Ge dangling bond back-bonded to three Ge atoms near the GeO₂/Ge(001) interface, 1.5 Å into the Ge from interface 2, total charge 0, reaction: Ge• + HF → Ge-F + H | hybrid DFT (HSE06) (remark: one path at one site in one model; the released atom ends up bonded, not free; not checked against measurements) | energy change from the isolated neutral dangling bond and gaseous HF to the initial state: -0.09 eV | transition-state energy, E_TS, with the bare neutral dangling bond and HF in the gas phase as the energy zero: 1.54 eV | final-state energy relative to the isolated neutral dangling bond and gas-phase HF: 1.07 eV
first transition state (TS1) along the pathway by which H₃PO₄ breaks the Si–O bond of Si(OH)₂F-OSi(OH)₃ (a cluster representing SiO₂) in water, no further explicit waters, etchant at 1 mol/L, associative path; at this point: Si-O forms | B3LYP-D4/C-PCM | interatomic distance r(Si-O) for the bond to the departing group: 1.634 Å | magnitude of the unstable-mode frequency: 96 1/cm | Si-O distance (forming bond): 2.136 Å | entering group–reaction centre–leaving group angle: 86 °
reaction Ru(CH2CHCHCH2)(PhEt)* → Ru(PhEt)* + CH2CHCHCH2* on Ru(0001) precovered with 5.0 O per nm², 1.59 nm² cell, PhEt: ethylbenzene | harmonic transition-state theory on RPBE//rev-vdW-DF2 (remark: the barrier may be far too high, as the path may not begin at the reactant's lowest pose; DFT didn't follow the whole path; may be too fast, as any rise to the separated fragments isn't counted) | log10(reaction probability per collision from the gas) at 300 °C, site blocking by the layer ignored: -17.6
SiH₃Cl(ads) → SiH₂Cl(ads) + H(ads) on Si-terminated PtSi(011), axes b < a < c, at an F precoverage of 5.1 nm⁻², slab area 1.58 × 10⁻¹⁴ cm² per cell | RPBE//rev-vdW-DF2 (remark: any barrier to entering the layer is left out; the top lies below the separated reactants or products) | transition-state energy referenced to the vapor-phase reactant: 0.93 eV
the reaction 5 Ti(CH3)2Cp2(g) + 6 Si2Cl6(g) + 20 H2(g) → Ti5Si3(s) + 9 SiCl4(g) + 30 C2H4(g) | rev-vdW-DF2 (remark: this method missed its lab check, putting depositions too far uphill) | electronic energy change of the reaction, ΔE: 6.63 eV | Δ_rG at 200 °C, p_i = 1 bar for every gas: -0.10 eV | Δ_rG at 300 °C, p_i = 1 bar for every gas: -1.93 eV | Δ_rG at 400 °C, p_i = 1 bar for every gas: -3.64 eV
pristine Co(0001), surface Co atom (bonded to 9 Co, and to C and O of the adsorbate; level with the adsorbate-free surface's top heavy atom; one of 3 alike) beside intact adsorbed tricarbonyl(1,3-cyclohexadiene)ruthenium, 1.19 nm⁻² coverage | r2SCAN+rVV10 | minimum bond distance r_min(Co–Co): 2.42 Å | longest Co–Co bond length: 2.54 Å | length of the Co-C bond to the adsorbed species: 2.10 Å | length of the Co-O bond to the adsorbed species: 2.16 Å
aqueous oxidation of the Si-Sb bond of SiH2(OH)-SbH2 (a cluster model of antimony-doped silicon) by ClO⁻, extra explicit H2O: 3, etchant: 1 mol/L, mechanism: one-step oxidation | r2SCAN-D4/SMD//B3LYP-D4 (remark: this method missed its lab check; only the oxidant's O transfer was searched, and its Cl transfer may be much faster) | overall free-energy barrier ΔG‡ (25 °C, largest climb from the reactants or any earlier minimum): 32.0 kJ mol⁻¹ | log10 of the pseudo-first-order Eyring rate constant per bond in s⁻¹ at 25 °C and 1 mol/L etchant: 7.2
amorphous indium zinc oxide with an atomic In:Zn ratio of 5:1, O atom (bonded to 3 In and 1 Zn; 3.03 Å from the defect) at an O vacancy (charge 0; the missing O was bonded to 1 In and 2 Zn; nearest metals Zn at 1.6 Å, Zn at 1.6 Å, In at 1.8 Å, In at 3.1 Å and In at 3.6 Å) | DFT (r2SCAN) (remark: such values missed their lab check; a learned potential made the glass; the sign means little, as η is near 1) | ¹⁷O NMR quadrupolar coupling parameter C_Q: 1.27 MHz | electric-field-gradient (EFG) asymmetry η: 0.92